HSE06@PBE run on In5GaP6 (P31m, trigonal), (10-10) facet, 6.2 Å thick layer finished: electron affinity = 4.0 eV
PBEsol run on NiCu (C2/m, monoclinic), (110) facet, 4.7 Å thick layer finished: density of states within about 0.2 eV of the Fermi level = 1.388 states/eV per atom, largest spin moment on one atom = 0.521 μB
PET-OMat-S+D3(BJ) (machine-learned potential) run on InAl2P3 (I-4m2, tetragonal), (100) facet, 4.0 Å thick layer finished: surface energy = 0.9 J/m²
AM05 run on Al3In (R-3m, rhombohedral), Pb_In, -1.5% (111) epitaxial strain, dopant fraction 1/9 finished: density of states within about 0.4 eV of the Fermi level = 0.438 states/eV per atom
PBE run on WGeSi (I4mm, tetragonal), neutral V_Si, supercell size: 27 atoms finished: mean outward shift of the defect site's first shell of neighbours = -0.014 Å, largest shift of a host atom = 0.228 Å
MS2 run on tetragonal ZrAl3, (100) facet, 4.0 Å thick layer finished: density of states within about 0.2 eV of the Fermi level = 0.558 states/eV per atom
LDA run on KLiMnO2 (C2/m), Fe substituting for Mn, 1 in 6 finished: substitution energy = 0.4 eV
MACE-MPA-0 (machine-learned potential) run on Ga4AlIn3Sb8 (P3m1, trigonal) finished: energy of formation = -0.1 eV per atom